Task: estimate the r2SCAN+rVV10 with HSE06 band edges result for Ta3N5 (001) covered by RbSmO2 (10-14) (remark: 4f levels left out).
Answer: valence offset (film less substrate) -1.77 eV and conduction offset (film less substrate) 0.876 eV

Q: What does r2SCAN+rVV10 with HSE06 band edges give for monolayer arsenene stacked on monolayer SnSb2Te4?
A: The electron barrier from the lower sheet into the upper is 0.859 eV.

Task: estimate the r2SCAN+rVV10 with HSE06 band edges result for CuGaSe2 (101) with a Ru (10-10) overlayer (remark: this method failed a lab check: a barrier's change between two metals on one substrate).
Answer: electron barrier 0.824 eV and hole barrier 0.539 eV

Q: What does r2SCAN+rVV10 give for Cu2ZnGeSe4 (001)/orthorhombic SrZrO3 (010)?
A: The work of separation is 0.892 J/m², the shortest distance across is 1.92 Å and the interface dipole is 0.309 eV.

Task: estimate the r2SCAN+rVV10 with HSE06 band edges result for P6/mmm SrAg5(10-10) on Fdd2 Sr3P4(100), fit 3 (remark: this method failed a lab check: a barrier's change between two metals on one substrate).
Answer: electron barrier 0.133 eV and hole barrier 1.37 eV

Q: What does r2SCAN+rVV10 give for Li2O (111)/CeO2 (111)?
A: The work of separation is 0.491 J/m², the shortest distance across is 2.05 Å and the interface dipole is -0.582 eV.

Task: estimate the r2SCAN meta-GGA result for Ti6AlSn [P-6m2].
Answer: volume 17.2 Å³/atom

Task: estimate the r2SCAN+rVV10 with HSE06 band edges result for I4/m Ti5Se4(100) on F-43m ZnTe(110) (remark: this method failed a lab check: a barrier's change between two metals on one substrate).
Answer: electron barrier 1.04 eV and hole barrier 0.995 eV